First-principles data

DFT-r2SCAN gives the Si adatom on Ni/Si-terminated δ-Ni2Si(101) (most stable bulk-truncated termination) (remark: not checked against measurements; a lower path may exist) an effective attempt frequency ν* (Vineyard) for migration across [010] of 33 THz and an imaginary frequency of the transition state across [010] (absolute value) of 1.9 THz.
HSE06-D3(BJ)//r2SCAN+rVV10 with a CCSD(T) cluster correction predicts that the etch step (*N)2(*NH)Ti(NH2) + HF(g) + H2O(g) → (*N)2(*NH)TiF + H2O(g) + NH3(g) (HF replacing NH2, with H2O as the proton's relay; Ti in place of the reacting Si atom) on (0001) surface of β-Si3N4 terminated by NH2 (6.0 nm⁻²) and NH (6.0 nm⁻²) (periodic slab with a lateral area of 1.50 nm²) (remark: not checked against measurements; a proton is already shared or passed in the adsorbed state) has a total adsorption energy of the two co-adsorbed reactants (negative for exothermic adsorption) of -1.51 eV.